Calculated properties

1. cubic CrFe<sub>4</sub>Ir (space group F-43m, cubic), Pt-for-Ir substitution (PtIr), site fraction 1/4: AM05 (remark: doubtful) N(E) within ~0.4 eV of E<sub>F</sub> 0.933 states/eV per atom, degree of spin polarisation around E<sub>F</sub> -11.35 %, net spin magnetic moment per cell 26.12 Bohr magnetons, largest local spin magnetic moment μ<sub>spin</sub> 2.778 Bohr magnetons
2. tetragonal VIr<sub>6</sub>Rh (space group P4/mmm, tetragonal): r²SCAN+rVV10 N(E) within ~0.4 eV of E<sub>F</sub> 0.872 states/eV per atom
3. Ca4ZnAl (space group P4/mmm), neutral Zn vacancy, 24-atom cell: r²SCAN+D3(BJ) N(E) within ~0.4 eV of E<sub>F</sub> 0.742 states/eV per atom
4. UOSe (space group P4/nmm): DFT (PBEsol) (remark: doubtful) N(E) within ~0.4 eV of E<sub>F</sub> 1.735 states/eV per atom, degree of spin polarisation around E<sub>F</sub> 92.65 %
5. hexagonal TiIrGe (space group P-6m2, hexagonal): mBEEF N(E) within ~0.4 eV of E<sub>F</sub> 0.613 states/eV per atom
6. orthorhombic Ti<sub>3</sub>NbMn<sub>4</sub> (space group Pmmm, orthorhombic): WC (remark: doubtful: the average over energy may be far from the value at the Fermi level itself, and can even change the other way) N(E) within ~0.4 eV of E<sub>F</sub> 1.024 states/eV per atom
7. tetragonal HfPd<sub>12</sub>In<sub>3</sub> (space group P4/mmm, tetragonal), Pt-for-Pd substitution (PtPd) (site 2 of 5), site fraction 1/24: r²SCAN+SOC N(E) within ~0.4 eV of E<sub>F</sub> 0.587 states/eV per atom
8. tetragonal AgCu<sub>2</sub>Zn<sub>3</sub> (space group P4/mmm, tetragonal), neutral Cu vacancy (VCu), 24-atom simulation cell: HISS N(E) within ~0.4 eV of E<sub>F</sub> 0.207 states/eV per atom
9. tetragonal Ta<sub>2</sub>Ir<sub>2</sub>Au (space group P4/mbm, tetragonal), neutral Au vacancy (VAu), 30-atom simulation cell: HISS N(E) within ~0.4 eV of E<sub>F</sub> 0.360 states/eV per atom
10. Zr5GaCdIn (space group Ima2): DFT (PBEsol) N(E) within ~0.4 eV of E<sub>F</sub> 1.148 states/eV per atom, formation energy referenced to the I4/mcm phases of Zr<sub>5</sub>GaCd<sub>2</sub> and Zr<sub>5</sub>GaIn<sub>2</sub> -0.990 meV/atom
11. orthorhombic La<sub>2</sub>Ir<sub>5</sub>B<sub>4</sub> (space group Fmmm, orthorhombic): optB86b-vdW N(E) within ~0.4 eV of E<sub>F</sub> 0.279 states/eV per atom
12. rocksalt hafnium mononitride (space group Fm-3m, cubic), Pd-for-Hf substitution (PdHf), site fraction 1/16: DFT (r2SCAN) N(E) within ~0.4 eV of E<sub>F</sub> 0.280 states/eV per atom
13. tetragonal LaIr<sub>2</sub>GeP (space group P4/nmm, tetragonal): DFT (r2SCAN) N(E) within ~0.4 eV of E<sub>F</sub> 0.492 states/eV per atom
14. tetragonal TiTaRu<sub>6</sub> (space group P4/mmm, tetragonal): DFT (r2SCAN) N(E) within ~0.4 eV of E<sub>F</sub> 1.096 states/eV per atom
15. hexagonal TiVInC (space group P6<sub>3</sub>mc, hexagonal), neutral C vacancy (Vac<sub>C</sub>), 32-atom simulation cell: r²SCAN+D3(BJ)-ATM (remark: doubtful: the cells may be in different spin or electronic states, so their differences needn't come from the stated change) N(E) within ~0.4 eV of E<sub>F</sub> 0.527 states/eV per atom, net spin magnetic moment per cell 5.545 Bohr magnetons
16. NaCl-type cadmium selenide, Bi-for-Cd substitution (BiCd), site fraction 1/16: hybrid DFT (HSE06) N(E) within ~0.4 eV of E<sub>F</sub> 0.085 states/eV per atom
17. hexagonal Nb<sub>3</sub>S<sub>4</sub> (space group P6<sub>3</sub>/m, hexagonal), P-for-S substitution (PS) (6-fold site), site fraction 1/16: hybrid DFT (HSE06) N(E) within ~0.4 eV of E<sub>F</sub> 0.273 states/eV per atom
18. Co4GaAl3 (space group Pmmm), neutral Co vacancy (next to 4 Al and 4 Ga), 32-atom cell: DFT (PBEsol) N(E) within ~0.4 eV of E<sub>F</sub> 0.456 states/eV per atom
19. Pd5Cu2Sb (space group C2/m), neutral Sb vacancy, 32-atom cell: DFT (PBEsol) (remark: doubtful: the average over energy may be far from the value at the Fermi level itself, and can even change the other way) N(E) within ~0.4 eV of E<sub>F</sub> 0.732 states/eV per atom
20. Mg2WRh3 (space group P4/mmm): BEEF-vdW N(E) within ~0.4 eV of E<sub>F</sub> 0.662 states/eV per atom
21. Ti3Ga5 (space group Pmmm), neutral Ga vacancy (site 1 of 4), 32-atom cell: DFT (PBEsol) N(E) within ~0.4 eV of E<sub>F</sub> 0.580 states/eV per atom
22. L12 VRh<sub>3</sub>, Au-for-Rh substitution (Au<sub>Rh</sub>), site fraction 1/24: DFT (r2SCAN) N(E) within ~0.4 eV of E<sub>F</sub> 0.720 states/eV per atom
23. orthorhombic Ti<sub>6</sub>CuAl<sub>5</sub> (space group Cmmm, orthorhombic): DFT (PBEsol) N(E) within ~0.4 eV of E<sub>F</sub> 0.908 states/eV per atom
24. La6SnO12 (space group R-3): hybrid DFT (HSE06) N(E) within ~0.4 eV of E<sub>F</sub> 0.795 states/eV per atom
25. La2AgBi (space group P4/mmm): OFR2 N(E) within ~0.4 eV of E<sub>F</sub> 0.890 states/eV per atom
26. Ti6Ni7Al16 (space group Fm-3m): DFT (LDA) N(E) within ~0.4 eV of E<sub>F</sub> 0.444 states/eV per atom
27. tetragonal RuCu<sub>4</sub>Al<sub>10</sub> (space group I4/mmm, tetragonal): vdW-DF2 N(E) within ~0.4 eV of E<sub>F</sub> 0.371 states/eV per atom
28. Ba2Pd6AlB (space group C2/m), neutral Ba vacancy, 30-atom cell: DFT (PBEsol) N(E) within ~0.4 eV of E<sub>F</sub> 0.353 states/eV per atom
29. monoclinic Hf<sub>2</sub>Ti<sub>6</sub>C<sub>5</sub> (space group Cm, monoclinic): optPBE-vdW N(E) within ~0.4 eV of E<sub>F</sub> 0.510 states/eV per atom
30. orthorhombic Mo<sub>2</sub>TiWS<sub>8</sub> (space group Pmm2, No. 25), rhenium substitutional on molybdenum (site 2 of 2), 1 of 4 replaced: HSE06+D3(BJ) N(E) within ~0.4 eV of E<sub>F</sub> 0.134 states/eV per atom
31. tetragonal CaCo<sub>2</sub>BP (space group I4mm, tetragonal), Pd-for-Co substitution (PdCo), site fraction 1/10: hybrid DFT (HSE06) N(E) within ~0.4 eV of E<sub>F</sub> 0.223 states/eV per atom
32. Al8C3N4 (space group R-3m), Mg substituting for Al (next to 3 C), 1 in 24: DFT (PBEsol) N(E) within ~0.4 eV of E<sub>F</sub> 0.130 states/eV per atom